According to r2SCAN+U, BaMoSi$_2$O$_6$ (space group I4/m) has a density ρ of 4.24 g cm⁻³ and an energy relative to competing phases of 48 meV atom⁻¹.
At the r²SCAN level, wulfenite (PbMoO$_4$) shows a density ρ of 6.79 g cm⁻³, an energy relative to competing phases of -87 meV atom⁻¹ and an atomisation energy per atom of 5.28 eV atom⁻¹. Measurements on it find a density of 6.92 g/cm³ (293 K).